Calculated properties

We ran PBEsol at r2SCAN's lattice on the Al self-interstitial in wurtzite AlN [P6$_{3}$mc] (charge state 0, Cs symmetry) and found that its d$_{min}$(Al–N) at the defect (72-atom host supercell, 1 k-point) is 1.854 angstrom. When an Al atom occupying a Zn lattice site paired with a N atom occupying a Te lattice site in sphalerite ZnTe (trigonal C_3v center, charge q = 0) is calculated with r²SCAN (remark: further local modes may be missing), the Al–N bond length at the defect (64-site supercell, single k-point) is 1.873 angstrom and the total spin moment m$_{spin}$ is 0 μB.